{"formula": "Si3Ge (P-4m2) with Te on 1.56% of the Ge sites (1.9×10²⁰ cm⁻³)", "case": "ordered alloy, periodic array of neutral dopants, at the undoped r2SCAN lattice, no spin-orbit coupling", "xc": "LAK on r2SCAN geometries", "remark": "not checked against measurements; its carriers are neither clearly free nor bound", "energy of the conduction-band valley on the Γ→Z line at 0.33 of its length relative to the CB minimum, undoped host [eV]": 0.156}
{"formula": "Si3Ge (P-4m2) with N on 0.694% of the Si sites (2.5×10²⁰ cm⁻³)", "case": "ordered alloy, periodic array of neutral dopants, site beside 4 Si, at the undoped r2SCAN lattice, site symmetry m, no spin-orbit coupling", "xc": "TASK on r2SCAN geometries", "remark": "not checked against measurements", "energy of the conduction-band valley on the Γ→Z line at 0.33 of its length relative to the CB minimum, undoped host [eV]": 0.254, "doping-induced change in the energy of the conduction valley at 0.33 of the way along Γ→Z relative to the CBM [eV]": 0.024}